Simulation summary

Task: estimate the harmonic transition-state theory on r2SCAN+rVV10//rev-vdW-DF2 result for the reaction Cu(hfac)(cod)* → Cu(cyclo[CCH2CH2CHCHCH2CH2CH])(hfac)* + H* on Al-terminated θ-CuAl2(001) precovered with 21.9 Cu per nm² (1.83 nm² cell, cod: 1,5-cyclooctadiene, hfac: hexafluoroacetylacetonate) (remark: the same calculation in rev-vdW-DF2 missed its lab check on clean surfaces' barriers; the surface itself rearranges; counts from the reactant's rearranged layer; the layer is metastable; may be too fast, as any rise to the separated fragments isn't counted).
Answer: log10 of the reactive sticking coefficient at 300 °C 0.0

Task: estimate the optB86b-vdW on r2SCAN geometries result for K on the Si site in cubic CoSi2 (cobalt disilicide) in Fm-3m (remark: not checked against measurements).
Answer: dissolution energy of K with elemental bulk K and Si as reference states 5.54 eV

Q: What does r2SCAN+rVV10 give for the etch step (*O)SiF3 + HF(g) + MeOH(g) → *OH + CH3OH(g) + SiF4(g) (HF breaking the last Si-O back bond, with MeOH as the proton's relay; once the site has reacted with 2 HF) on a-SiO2 (4.1 OH/nm²) (at the Si atom initially coordinated to three F at 1.56, 1.57 and 1.57 Å and one O at 1.60 Å, breaking the 1.60 Å bond, 1.45 nm² supercell) (remark: this method missed its lab check on barriers; a higher saddle may lie on the way; a lower path may exist; one patch of a glass that a learned potential made; one site of one small amorphous model; the saddle covers only a later part of the step; the saddle covers only part of the step; the surface is metastable, as it has a lower form)?
A: The reverse activation barrier measured from an intermediate state is 0.52 eV.

Q: What does r2SCAN with half a core hole give for an O atom (of a hydroxyl; neighbours Ga at 1.93 Å (which has 4 O), Zn at 2.00 Å (4 O), Ga at 2.29 Å (5 O); H at 0.968 Å; 0.97 Å from the defect) at interstitial H (charge +1; as a hydroxyl; nearest metals Ga at 2.5 Å, Zn at 2.5 Å, Ga at 2.7 Å, Ga at 3.4 Å and In at 3.4 Å) in amorphous InGaZnO4 (cooled at 270 K/ps) (1 eV broadening, energy scale calibrated to ZnO's measured peak) (remark: not checked against measurements; a learned potential made the glass)?
A: The absolute height of the 1st of 3 peaks in the oxygen K-edge absorption spectrum is 1.51 Mb, the maximum cross-section σ_max of O K-edge absorption peak 2 of 3 is 0.94 Mb and the O K-edge XANES intensity at the top of peak 3 of 3 (as a cross section) is 0.49 Mb.

Task: estimate the PBEsol ΔSCF on r2SCAN+rVV10 geometries result for a Cl atom (in Cl2MoO; bonded to Mo) of the adsorbed product of the step MoO2Cl2 → MoOCl2* + O* on bare Ir(111) (coverage 0.98 per nm²) (remark: not checked against measurements; the product may have lower forms).
Answer: Cl 2p3/2 binding energy shift relative to Cl bonded to Mo in gas-phase MoO2Cl2 (work function of the adsorbate-free surface added) -2.69 eV

Task: estimate the r²SCAN result for He trapped at a vacancy of Al in IrAl in Pm-3m (He next to 8 Ir and 6 Al) (remark: the real crystal is probably full of vacancies, unlike this ideal one).
Answer: net Bader charge of helium -0.09 e and He Bader volume 4.8 Å3

Task: estimate the B3LYP-D4/C-PCM with no outer waters result for aqueous [Hf(C3H2O4)2(OH)2]²⁻ (octahedral, singlet, ligand bound by 4 carboxyl O; ligand, in any protonation state: malonate).
Answer: highest ν_harm 3850 cm⁻¹

Task: estimate the optB86b-vdW on r2SCAN geometries result for Cd hopping between interstitial positions in trigonal Ta2N (ditantalum nitride) in P-31m (remark: not checked against measurements).
Answer: in-plane migration barrier, (001) plane 1.19 eV, migration barrier in all three dimensions 2.86 eV and formation energy of the highest transition state for Cd migration, referenced to bulk Cd 9.83 eV